{"formula": "Ge3Sn", "sg": "P-4m2", "case": "Al substituting for Ge (next to 4 Ge), 4.17% Al", "xc": "r²SCAN", "remark": "doubtful: the k-mesh, or the interpolation on it, may be too coarse", "electronic DOS in a window of about ±0.4 eV centered on the Fermi energy [states/eV per atom]": 0.156}
{"formula": "MoCoSi", "sg": "F-43m", "case": "Ru substituting for Co, 25% Ru", "xc": "r²SCAN", "remark": "doubtful", "electronic DOS in a window of about ±0.4 eV centered on the Fermi energy [states/eV per atom]": 0.687, "degree of spin polarisation around E_F [%]": 43.11}
{"formula": "Sn4AsP3", "sg": "Pm-3m", "xc": "PBE+D3(BJ)", "electronic DOS in a window of about ±0.4 eV centered on the Fermi energy [states/eV per atom]": 0.338, "ΔH_mix relative to SnP (Fm-3m) and SnAs (Fm-3m) [meV per atom]": 12.12, "Voigt–Reuss–Hill shear modulus [GPa]": 42.75, "Hill-averaged Young's modulus [GPa]": 108.2, "highest Γ-point phonon frequency of the simulation cell [1/cm]": 225.3, "Poisson's ratio (Hill)": 0.266}
{"formula": "Ni3CoSi8", "sg": "Pmmm", "case": "Zn substituting for Ni (Zn_Ni) (site 2 of 2), on 1 of 6 sublattice sites", "xc": "LAK", "electronic DOS in a window of about ±0.4 eV centered on the Fermi energy [states/eV per atom]": 0.276}
{"formula": "Fe2CuPdN", "sg": "P4/mmm", "xc": "PBE", "electronic DOS in a window of about ±0.4 eV centered on the Fermi energy [states/eV per atom]": 0.762, "degree of spin polarisation around E_F [%]": -68.86, "max. atomic spin moment m_s [μ_B]": 2.608}
{"formula": "A15 GaMo3", "xc": "PBEsol", "electronic DOS in a window of about ±0.4 eV centered on the Fermi energy [states/eV per atom]": 0.444}
{"formula": "GaIn2As2Sb", "sg": "P3m1", "case": "Si substituting for As (Si_As) (next to 4 In), on 1 of 8 sublattice sites", "xc": "PBE", "electronic DOS in a window of about ±0.4 eV centered on the Fermi energy [states/eV per atom]": 0.151}
{"formula": "MoHfSe3Te", "sg": "P3m1", "case": "neutral antisite Te on the Hf sublattice (Te_Hf), cell size N_atoms = 24", "xc": "SCAN", "electronic DOS in a window of about ±0.4 eV centered on the Fermi energy [states/eV per atom]": 0.285}